Relaxed structures from a DFT study of these cases:
- an O vacancy with added F near the interface of amorphous ZrO2 on amorphous Al2O3
- an O vacancy near the interface of amorphous ZrO2 on amorphous Al2O3

They can include metastable forms and reference structures, such as a clean host or a free molecule. Learned potentials proposed many of the starting structures, and made any amorphous part.

A periodic cell (Al52FO157Zr40, charge +1), relaxed in r2SCAN:
250
Lattice="11 0 0 0 11 0 0 0 23.5601" pbc="T T T"
Al 3.464 7.056 0.007
O 0.736 4.474 0.156
Zr 0.04 6.516 0.194
Zr 1.117 9.421 0.345
Zr 4.634 2.169 0.395
O 2.328 0.099 0.517
O 9.62 3.059 0.535
O 3.804 5.331 0.528
O 7.046 7.21 0.491
Zr 8.139 1.74 0.799
O 10.02 8.202 1.029
Zr 8.022 8.868 1.044
Zr 4.494 9.928 1.073
O 8.601 10.875 1.359
O 1.476 7.554 1.458
O 4.361 7.668 1.465
O 0.882 1.902 1.621
O 7.445 4.944 1.578
O 6.305 9.761 1.791
Zr 5.378 5.688 1.924
O 4.344 0.966 1.961
O 5.014 3.576 2
O 10.242 5.761 2.115
Zr 0.045 3.744 2.177
O 0.676 9.89 2.311
O 6.97 1.533 2.538
Zr 2.086 0.528 2.69
O 3.271 9.751 2.716
Zr 10.707 8.056 3.001
O 8.524 8.889 3.096
O 1.601 4.144 3.275
Zr 3.014 7.804 3.323
Zr 8.361 5.304 3.361
O 3.936 6 3.425
O 6.67 6.647 3.382
Zr 7.493 10.731 3.482
Zr 5.272 2.292 3.554
O 9.539 3.571 3.575
O 9.186 0.736 4.048
O 1.264 7.022 4.042
O 3.385 1.477 4.061
O 6.983 3.858 4.154
O 1.061 0.748 4.429
O 9.467 6.92 4.355
O 6.07 9.486 4.436
O 4.464 3.771 4.704
Zr 2.739 4.823 4.735
Zr 7.534 7.901 4.832
O 10.931 8.977 4.885
Zr 8.438 2.455 5.004
O 6.64 1.325 5.095
O 3.536 8.234 5.25
Zr 10.455 10.856 5.419
O 8.451 9.765 5.545
O 7.634 5.937 5.647
Zr 2.512 1.347 5.854
Zr 5.96 4.662 5.918
O 1.961 3.29 6.031
Zr 0.04 7.115 5.973
Zr 4.901 9.408 6.145
O 10.019 1.852 6.243
O 4.308 0.382 6.323
O 1.716 5.83 6.251
O 10.37 5.201 6.435
O 4.239 5.744 6.489
O 7.823 3.509 6.645
O 6.612 8.266 6.644
O 1.473 10.903 6.772
O 5.13 3.147 7.059
O 1.207 8.126 7.309
O 10.058 10.388 7.446
Zr 5.941 1.369 7.49
Zr 8.562 5.307 7.498
Zr 7.974 9.632 7.541
Zr 0.877 4.18 7.579
Zr 2.974 6.9 7.555
O 9.373 7.471 7.59
O 7.916 0.758 7.738
O 6.447 5.291 7.935
O 3.816 8.73 7.964
O 5.948 10.274 7.974
Zr 9.792 1.555 8.29
O 0.915 2.193 8.361
Zr 0.844 9.876 8.359
O 9.96 3.855 8.487
O 3.119 3.534 8.718
O 1.415 5.812 8.773
Zr 5.018 4.254 8.877
O 4.223 1.031 8.995
O 6.287 2.552 9.244
O 3.911 6.182 9.401
O 8.565 5.787 9.518
O 8.518 9.31 9.522
Zr 4.405 9.992 9.51
O 10.727 0.245 9.68
Zr 2.439 1.947 9.739
O 2.263 10.545 9.777
Zr 9.535 7.516 9.87
O 0.422 8.441 9.937
O 9.058 2.148 10.097
O 5.938 8.518 10.199
Zr 9.375 4.136 10.591
O 1.651 3.881 10.761
Zr 1.72 5.844 10.801
O 5.723 10.895 10.92
Zr 5.663 1.893 11.029
O 5.283 4.201 10.991
Zr 4.771 7.093 10.984
O 3.499 8.697 11.046
O 10.59 5.925 11.14
Zr 7.391 9.677 11.217
Zr 10.187 1.012 11.472
O 3.726 1.856 11.47
Zr 1.497 9.284 11.527
O 8.584 7.911 11.638
O 1.302 1.494 11.71
O 7.918 4.201 11.823
O 8.154 0.489 11.916
O 10.362 3.051 12.081
O 3.327 6.099 12.134
O 6.295 6.494 12.215
Al 1.073 3.332 12.323
Al 6.345 4.707 12.293
O 1.21 7.45 12.278
O 10.857 10.15 12.338
Al 2.748 1.307 12.891
O 6.363 2.229 12.924
Al 10.799 6.402 13.018
Al 7.62 7.326 13.114
O 0.934 4.98 13.166
O 7.024 9.099 13.165
O 2.098 10.517 13.352
Al 8.043 1.448 13.482
O 2.235 2.914 13.612
O 9.011 6.125 13.553
O 9.839 0.938 13.737
O 4.211 0.655 13.8
Al 2.937 6.532 13.832
O 6.601 4.614 14.054
O 3.515 8.217 14.144
Al 0.257 10.767 14.059
Al 8.344 4.614 14.308
Al 5.557 1.585 14.388
O 8.639 2.901 14.385
Al 3.549 10.039 14.436
F 0.159 7.314 14.464
O 4.497 5.934 14.596
O 6.994 0.536 14.657
Al 6.85 9.767 14.805
Al 1.558 4.117 14.875
O 6.808 7.336 14.919
O 0.815 1.225 15.098
Al 10.212 2.209 15.065
Al 4.942 7.614 15.192
Al 5.409 4.65 15.338
O 2.131 5.786 15.28
O 10.81 3.936 15.416
O 5.181 9.52 15.392
O 10.702 9.753 15.379
O 5.171 2.864 15.56
O 8.161 9.261 15.868
O 8.386 5.194 16.022
O 3.01 10.779 15.953
Al 2.143 1.327 16.25
O 2.337 3.175 16.207
Al 8.115 7.441 16.188
O 9.557 1.286 16.438
Al 10.193 5.247 16.64
O 9.825 7.124 16.559
Al 0.019 8.446 16.562
Al 9.318 10.468 16.556
O 4.309 7.386 16.839
Al 2.248 6.263 17.006
O 5.817 4.903 17.085
Al 4.303 10.316 17.192
Al 5.458 2.422 17.324
O 1.591 7.936 17.29
O 5.255 0.751 17.352
O 7.201 2.858 17.547
Al 7.601 4.659 17.549
O 0.686 5.532 17.532
O 7.274 7.169 17.723
O 8.025 0.004 17.831
Al 8.485 1.687 17.75
O 10.363 9.713 17.781
O 2.442 1.519 17.954
Al 2.495 3.369 17.989
Al 5.549 7.638 18.046
O 9.553 4.371 18.119
O 3.15 5.179 18.097
O 5.524 9.373 18.202
O 2.951 10.056 18.407
O 4.354 3.149 18.582
Al 4.849 4.966 18.653
Al 2.081 8.642 18.859
Al 6.909 10.216 18.901
O 1.111 3.545 19.129
Al 0.105 5.06 19.229
O 9.129 2.055 19.317
O 7.586 5.114 19.278
O 5.248 6.568 19.379
Al 10.655 10.357 19.403
Al 2.626 0.488 19.468
Al 8.009 6.947 19.464
O 0.807 0.619 19.748
O 9.736 6.798 19.683
O 7.682 8.828 19.69
Al 8.79 3.826 19.793
O 0.638 8.963 19.838
O 1.102 6.211 20.212
O 3.004 7.908 20.167
O 6.668 0.408 20.258
Al 0.925 2.303 20.38
O 5.304 4.396 20.442
O 2.686 1.994 20.475
Al 3.928 3.188 20.597
Al 10.992 7.534 20.626
O 9.413 10.761 20.559
Al 8.242 1.254 20.697
O 10.23 4.208 20.756
O 3.692 10.625 20.779
O 7.788 3.005 21.027
Al 2.671 6.294 21.023
Al 5.723 6.038 21.153
O 7.253 6.941 21.164
Al 5.249 0.249 21.431
O 2.947 4.514 21.354
Al 7.227 8.674 21.391
Al 3.926 8.873 21.369
O 5.021 2.185 21.601
O 5.633 9.334 21.633
Al 6.348 3.42 21.841
O 4.336 6.916 21.916
O 0.411 2.385 22.098
O 0.096 8.043 22.327
Al 9.498 10.6 22.316
O 8.447 0.995 22.468
Al 10.325 3.824 22.571
O 6.384 5.033 22.563
O 8.376 9.261 22.578
O 1.993 6.354 22.736
O 9.405 5.474 22.957
O 0.054 10.915 23.039
Al 2.493 4.505 23.126
O 3.139 8.85 23.073
O 5.114 0.275 23.215
Al 1.26 1.485 23.447
O 2.759 2.73 23.419
O 6.567 2.662 23.493
Al 7.726 5.681 23.506

A periodic cell (Al52FO157Zr40, charge +1), relaxed in HSE06:
250
Lattice="11 0 0 0 11 0 0 0 23.5601" pbc="T T T"
Al 3.269 7.121 0.106
O 0.695 4.492 0.164
Zr 0.007 6.538 0.18
Zr 4.614 2.209 0.429
Zr 1.095 9.448 0.393
O 9.596 3.064 0.534
O 7.09 7.245 0.489
O 2.286 0.13 0.595
O 3.722 5.399 0.574
Zr 8.113 1.766 0.82
O 10.073 8.266 1.056
Zr 8.019 8.893 1.053
Zr 4.461 9.962 1.073
O 1.635 7.546 1.291
O 8.557 10.92 1.428
O 4.351 7.749 1.455
O 7.402 4.988 1.595
O 0.847 1.936 1.678
O 6.294 9.787 1.754
Zr 5.324 5.755 1.905
O 4.33 1.035 2.001
O 4.979 3.635 2.012
O 10.199 5.836 2.113
Zr 10.989 3.794 2.168
O 0.728 9.814 2.383
O 6.943 1.594 2.601
O 3.298 9.836 2.735
Zr 2.063 0.576 2.762
O 1.585 4.311 3.109
Zr 10.624 8.074 3.057
O 8.481 8.925 3.107
Zr 2.966 7.904 3.283
Zr 8.287 5.347 3.376
O 3.916 6.114 3.392
O 6.645 6.695 3.38
Zr 7.425 10.757 3.425
Zr 5.171 2.357 3.591
O 9.473 3.602 3.567
O 1.223 7.106 3.936
O 3.278 1.585 4.111
O 9.047 0.742 4.175
O 6.949 3.938 4.208
O 9.386 6.958 4.386
O 0.966 0.746 4.457
O 6.043 9.582 4.453
Zr 2.68 4.936 4.609
O 4.421 3.881 4.713
Zr 7.456 7.947 4.865
Zr 8.334 2.506 5.002
O 10.867 8.981 4.96
O 6.458 1.492 5.183
O 3.459 8.341 5.205
Zr 10.378 10.857 5.494
O 8.442 9.698 5.623
O 1.809 3.398 5.689
O 7.526 6.001 5.711
Zr 2.324 1.415 5.955
Zr 5.87 4.724 5.981
Zr 10.937 7.159 6.032
O 1.64 5.921 6.141
Zr 4.789 9.48 6.135
O 4.13 0.439 6.311
O 9.988 1.93 6.262
O 10.249 5.194 6.312
O 4.202 5.883 6.454
O 6.505 8.347 6.645
O 7.738 3.508 6.683
O 1.27 10.898 6.76
O 4.89 3.297 7.216
Zr 0.782 4.175 7.259
Zr 5.748 1.454 7.448
O 1.136 8.116 7.403
Zr 8.524 5.285 7.507
Zr 2.938 6.931 7.565
O 9.42 7.328 7.632
Zr 7.809 9.736 7.554
O 9.905 10.468 7.553
O 7.773 0.837 7.676
O 1.576 2.347 7.942
O 5.82 10.381 7.904
O 6.454 5.323 7.971
O 3.782 8.753 7.976
Zr 9.562 1.629 8.242
O 10.043 3.745 8.416
Zr 0.713 9.887 8.392
O 1.595 5.555 8.555
O 4.005 1.033 8.923
Zr 5.132 4.296 9.037
O 6.171 2.478 9.216
O 10.978 0.724 9.513
O 8.63 5.608 9.534
O 4.054 6.156 9.497
O 8.37 9.257 9.461
Zr 4.359 10.073 9.519
Zr 2.291 1.847 9.789
O 3.25 3.683 9.762
O 2.184 10.412 9.795
Zr 9.485 7.467 9.882
O 0.087 8.728 9.99
O 8.952 2.2 10.11
O 5.768 8.51 10.208
Zr 2.158 5.361 10.495
O 0.872 3.747 10.635
Zr 9.61 4.075 10.587
O 5.894 10.994 10.635
O 2.258 7.43 10.666
Zr 5.625 1.921 11.09
O 5.618 4.074 11.064
O 10.647 6.069 11.067
Zr 4.442 7.359 11.178
Zr 7.304 9.623 11.175
Zr 10.187 0.894 11.449
Zr 1.613 9.18 11.447
O 3.726 9.262 11.44
O 3.722 1.634 11.479
O 8.473 7.849 11.582
O 1.308 1.459 11.74
O 8.248 0.338 11.918
O 8.264 4.485 12.105
O 10.193 2.767 12.237
O 6.155 6.587 12.238
Al 6.547 4.859 12.268
O 3.285 5.818 12.275
O 10.957 10.15 12.272
Al 0.888 3.215 12.361
Al 10.654 6.231 12.829
Al 2.738 1.247 12.928
O 6.461 2.079 12.925
Al 7.563 7.363 13.111
F 0.727 7.599 13.053
O 6.997 9.111 13.147
O 0.665 4.832 13.213
O 2.119 10.439 13.378
Al 8.107 1.328 13.504
O 2.199 2.923 13.547
O 9.066 6.299 13.69
O 9.825 0.756 13.841
O 4.208 0.66 13.873
Al 3.084 6.355 13.929
O 6.652 4.608 14.022
Al 0.309 10.671 14.049
Al 8.419 4.543 14.138
O 3.583 8.092 14.089
Al 5.624 1.514 14.412
O 8.651 2.814 14.434
Al 3.581 9.984 14.42
O 7.035 0.452 14.705
O 4.543 5.849 14.768
Al 6.882 9.685 14.823
Al 1.511 4.038 14.868
O 6.819 7.349 14.91
O 0.863 1.173 15.066
Al 10.216 2.103 15.085
O 2.035 5.763 15.245
Al 4.986 7.579 15.225
Al 5.535 4.575 15.361
O 5.189 9.476 15.37
O 10.817 9.628 15.389
O 10.816 3.817 15.483
O 5.268 2.814 15.57
O 8.233 9.183 15.845
O 8.42 5.183 15.979
O 3.026 10.699 15.96
Al 8.212 7.317 16.109
Al 2.182 1.27 16.236
O 2.374 3.129 16.18
O 9.983 7.066 16.377
O 9.627 1.211 16.5
Al 10.217 5.163 16.616
Al 9.326 10.414 16.557
Al 0.06 8.447 16.683
O 4.361 7.402 16.864
Al 2.232 6.204 17.009
O 5.883 4.868 17.104
Al 4.32 10.277 17.2
Al 5.502 2.388 17.342
O 1.624 7.881 17.341
O 5.252 0.725 17.37
Al 7.662 4.631 17.544
O 0.695 5.467 17.532
O 7.245 2.823 17.559
O 7.369 7.142 17.693
Al 8.514 1.642 17.77
O 10.364 9.69 17.814
O 8.033 10.963 17.836
O 2.459 1.488 17.943
Al 2.527 3.331 17.972
Al 5.633 7.624 18.034
O 9.558 4.343 18.113
O 3.186 5.144 18.058
O 5.562 9.355 18.196
O 2.969 10.033 18.419
O 4.388 3.134 18.585
Al 4.888 4.956 18.646
Al 2.122 8.617 18.891
Al 6.919 10.202 18.926
O 1.146 3.517 19.136
Al 0.131 5.022 19.23
O 9.118 2.038 19.346
O 7.608 5.089 19.28
O 5.299 6.564 19.371
Al 10.678 10.351 19.435
Al 2.653 0.471 19.469
Al 8.008 6.916 19.48
O 9.74 6.797 19.671
O 7.661 8.8 19.718
O 0.833 0.607 19.767
Al 8.795 3.809 19.804
O 0.659 8.949 19.841
O 1.125 6.207 20.171
O 3.027 7.895 20.191
O 6.675 0.397 20.285
Al 0.965 2.289 20.403
O 2.72 1.98 20.472
O 5.307 4.41 20.454
Al 3.942 3.194 20.604
Al 0.003 7.513 20.614
O 9.424 10.76 20.578
Al 8.235 1.254 20.728
O 10.244 4.202 20.753
O 3.715 10.608 20.779
Al 2.679 6.288 21.036
O 7.802 3.011 21.067
Al 5.69 6.055 21.188
O 7.247 6.922 21.193
O 2.958 4.506 21.374
Al 7.221 8.658 21.424
Al 3.936 8.855 21.407
Al 5.244 0.25 21.457
O 5.03 2.2 21.617
O 5.638 9.339 21.694
Al 6.347 3.432 21.86
O 4.299 6.93 21.957
O 0.425 2.389 22.116
O 0.039 8.026 22.316
Al 9.498 10.606 22.328
O 8.44 0.991 22.502
Al 10.318 3.828 22.572
O 6.348 5.04 22.6
O 8.37 9.278 22.604
O 1.925 6.331 22.686
O 9.387 5.474 22.96
Al 2.465 4.529 23.14
O 3.093 8.908 23.072
O 0.031 10.924 23.084
O 5.054 0.315 23.237
Al 1.244 1.52 23.509
O 6.551 2.666 23.52
O 2.744 2.758 23.459
Al 7.711 5.692 23.514

A periodic cell (Al52FO157Zr40, net moment 1 μB), relaxed in HSE06:
250
Lattice="11 0 0 0 11 0 0 0 23.5601" pbc="T T T"
Al 3.27 7.128 0.1
O 0.701 4.501 0.159
Zr 0.012 6.548 0.179
Zr 4.62 2.218 0.426
Zr 1.101 9.458 0.395
O 9.6 3.074 0.532
O 7.107 7.26 0.478
O 2.289 0.141 0.583
O 3.724 5.404 0.562
Zr 8.119 1.771 0.818
O 10.084 8.274 1.057
Zr 8.028 8.911 1.061
Zr 4.474 9.967 1.064
O 1.65 7.552 1.27
O 4.365 7.751 1.44
O 8.579 10.927 1.406
O 7.405 4.996 1.596
O 0.856 1.948 1.673
O 6.303 9.803 1.753
Zr 5.325 5.756 1.901
O 4.331 1.04 1.99
O 4.983 3.637 2
O 10.212 5.845 2.107
Zr 10.998 3.809 2.173
O 0.733 9.82 2.378
O 6.941 1.593 2.565
O 3.297 9.841 2.704
Zr 2.07 0.583 2.757
O 1.587 4.32 3.116
Zr 10.627 8.074 3.063
O 8.484 8.939 3.107
Zr 2.973 7.907 3.266
Zr 8.28 5.348 3.392
O 3.92 6.11 3.379
O 6.64 6.704 3.367
Zr 7.425 10.776 3.452
Zr 5.181 2.352 3.583
O 9.478 3.612 3.565
O 1.231 7.114 3.914
O 3.291 1.57 4.107
O 9.072 0.753 4.15
O 6.945 3.926 4.195
O 0.971 0.745 4.447
O 9.386 6.96 4.375
O 6.044 9.572 4.441
Zr 2.693 4.943 4.625
O 4.428 3.873 4.7
Zr 7.457 7.954 4.853
Zr 8.345 2.502 4.997
O 10.861 8.973 4.965
O 6.496 1.441 5.111
O 3.467 8.372 5.154
Zr 10.383 10.855 5.495
O 8.432 9.726 5.603
O 1.832 3.386 5.681
O 7.535 5.988 5.671
Zr 2.325 1.398 5.956
Zr 5.864 4.734 5.968
Zr 10.933 7.155 6.048
O 1.632 5.918 6.131
Zr 4.788 9.476 6.133
O 4.132 0.439 6.313
O 9.99 1.929 6.259
O 10.24 5.181 6.292
O 4.183 5.885 6.419
O 6.518 8.338 6.632
O 7.732 3.502 6.667
O 1.257 10.882 6.745
O 4.909 3.304 7.203
Zr 0.767 4.149 7.237
O 1.139 8.105 7.406
Zr 5.743 1.459 7.49
Zr 8.526 5.275 7.498
Zr 7.81 9.739 7.547
O 9.899 10.464 7.547
Zr 2.929 6.91 7.603
O 9.416 7.315 7.612
O 7.769 0.843 7.676
O 1.569 2.32 7.933
O 6.459 5.345 7.936
O 3.79 8.74 7.939
O 5.83 10.376 7.88
Zr 9.559 1.62 8.249
O 10.036 3.733 8.407
Zr 0.717 9.88 8.41
O 1.551 5.51 8.523
O 4.05 1.062 8.921
Zr 5.14 4.326 9.029
O 6.199 2.513 9.21
O 4.046 6.134 9.441
O 10.961 0.702 9.514
O 8.628 5.593 9.522
O 8.349 9.246 9.453
Zr 4.369 10.063 9.509
O 3.268 3.667 9.723
O 2.206 10.44 9.74
Zr 2.305 1.835 9.78
Zr 9.471 7.463 9.895
O 0.064 8.707 9.972
O 8.945 2.198 10.102
O 5.74 8.54 10.205
Zr 2.208 5.371 10.453
O 2.278 7.441 10.527
O 5.926 0.034 10.586
O 0.877 3.764 10.641
Zr 9.618 4.066 10.584
Zr 5.624 1.937 11.071
O 5.61 4.093 11.059
O 10.611 6.072 11.088
Zr 4.343 7.397 11.243
Zr 7.259 9.604 11.159
Zr 10.193 0.857 11.45
O 3.744 9.363 11.406
O 3.726 1.652 11.479
Zr 1.642 9.148 11.463
O 8.447 7.848 11.587
O 1.317 1.453 11.725
O 8.256 0.319 11.923
O 8.26 4.487 12.112
O 10.19 2.739 12.22
Al 6.54 4.877 12.264
O 3.177 5.808 12.308
O 6.126 6.591 12.266
O 10.968 10.142 12.299
Al 0.883 3.215 12.352
Al 10.631 6.217 12.843
Al 2.739 1.246 12.919
O 6.47 2.084 12.908
Al 7.533 7.37 13.114
F 0.728 7.561 13.074
O 6.968 9.118 13.155
O 0.591 4.795 13.26
O 2.123 10.464 13.414
Al 8.117 1.327 13.489
O 2.182 2.915 13.552
O 9.039 6.311 13.705
O 4.223 0.668 13.863
O 9.824 0.753 13.86
Al 3.048 6.395 13.942
O 6.635 4.603 14.023
Al 8.405 4.545 14.125
O 3.589 8.12 14.129
Al 0.314 10.675 14.059
Al 5.634 1.532 14.392
O 8.653 2.82 14.429
Al 3.586 10.009 14.433
O 7.037 0.468 14.705
O 4.514 5.859 14.773
Al 6.878 9.701 14.825
Al 1.486 4.045 14.861
O 6.802 7.351 14.924
O 0.852 1.179 15.092
Al 10.21 2.104 15.095
Al 4.982 7.586 15.239
O 2.006 5.778 15.253
Al 5.512 4.581 15.355
O 5.195 9.498 15.406
O 10.817 9.632 15.402
O 10.812 3.803 15.529
O 5.264 2.811 15.574
O 8.231 9.186 15.841
O 8.414 5.186 15.983
O 3.048 10.739 15.97
Al 8.208 7.316 16.101
Al 2.183 1.294 16.236
O 2.376 3.152 16.179
O 9.978 7.068 16.383
O 9.617 1.213 16.508
Al 10.211 5.162 16.623
Al 9.326 10.416 16.554
Al 0.052 8.448 16.689
O 4.36 7.404 16.877
Al 2.217 6.208 17.012
O 5.872 4.871 17.101
Al 4.335 10.289 17.2
Al 5.5 2.397 17.348
O 1.62 7.889 17.343
O 5.263 0.732 17.433
Al 7.652 4.64 17.543
O 0.684 5.478 17.545
O 7.241 2.831 17.566
O 7.369 7.148 17.693
Al 8.506 1.644 17.772
O 10.355 9.69 17.82
O 8.028 10.964 17.836
O 2.457 1.507 17.945
Al 2.519 3.347 17.972
Al 5.635 7.63 18.038
O 9.553 4.351 18.123
O 3.178 5.157 18.064
O 5.558 9.356 18.211
O 2.968 10.043 18.413
O 4.382 3.149 18.589
Al 4.882 4.967 18.646
Al 2.125 8.627 18.887
Al 6.913 10.212 18.927
O 1.142 3.526 19.142
Al 0.124 5.032 19.238
O 9.121 2.042 19.343
O 7.603 5.099 19.279
O 5.298 6.569 19.373
Al 10.678 10.357 19.435
Al 2.658 0.481 19.462
Al 8.01 6.927 19.477
O 9.742 6.806 19.672
O 7.664 8.81 19.719
O 0.836 0.613 19.763
Al 8.792 3.816 19.799
O 0.663 8.957 19.84
O 1.125 6.216 20.171
O 3.03 7.903 20.185
O 6.679 0.403 20.289
Al 0.968 2.293 20.401
O 2.721 1.985 20.472
O 5.309 4.418 20.455
Al 3.944 3.2 20.597
Al 0.005 7.522 20.614
O 9.428 10.767 20.579
Al 8.239 1.26 20.726
O 10.237 4.212 20.755
O 3.72 10.615 20.771
Al 2.682 6.296 21.03
O 7.797 3.017 21.056
Al 5.695 6.062 21.187
O 7.25 6.931 21.187
O 2.958 4.512 21.363
Al 7.227 8.665 21.425
Al 3.94 8.861 21.402
Al 5.247 0.259 21.452
O 5.033 2.207 21.608
O 5.642 9.345 21.69
Al 6.348 3.441 21.856
O 4.302 6.936 21.95
O 0.427 2.399 22.113
O 0.04 8.035 22.313
Al 9.5 10.616 22.332
O 8.447 1.005 22.494
Al 10.32 3.838 22.575
O 6.356 5.05 22.598
O 8.374 9.288 22.602
O 1.928 6.337 22.676
O 9.391 5.482 22.959
Al 2.468 4.537 23.132
O 3.099 8.916 23.062
O 0.037 10.932 23.077
O 5.061 0.324 23.229
O 2.75 2.766 23.449
Al 1.248 1.53 23.506
O 6.556 2.673 23.509
Al 7.718 5.7 23.52
